First-principles data

Compound & Symmetry & Theory & Enthalpy of mixing ΔH_mix from the R3m end members Cd₂SSe and Cd₂TeSe [meV/atom] \\
\hline
Cd₄TeSSe₂ & Pm, no. 6 & GGA-PBEsol & 9.718 \\